Computed values

Compound; Case; Functional; Remark; Result
TMS-functionalized amorphous SiO2 with 2.1 O-TMS groups/nm² and 2.1 OH groups/nm²; etch step (*O)3Si(OH) + HF(g) → (*O)2SiF(OH) + *OH (HF breaking the Si-O back bond), initial d(Si-O) = 1.60, 1.61, 1.62, 1.65 Å at the reacting Si, 1.60 Å bond broken, cell area 1.45 nm²; RPBE//r2SCAN+rVV10; "not checked against measurements; one patch of a glass that a learned potential made; one site of one small amorphous model"; "adsorption energy before reaction (negative if bound) -0.18 eV; reaction energy (from the separated reactants to the product) 1.01 eV; reaction energy (from the separated reactants to the product, at the best site found) -0.50 eV"
2×1-reconstructed Si(001), otherwise H-terminated; reaction NH3(g) → NH2* + H* (dissociative adsorption) at the two atoms of one dimer (bare Si and bare Si), surface cell area 2.36 nm²; rev-vdW-DF2//r2SCAN+rVV10; not checked against measurements; "adsorption energy before reaction (negative if bound) -1.28 eV; reaction energy (from the separated reactants to the product) -2.20 eV"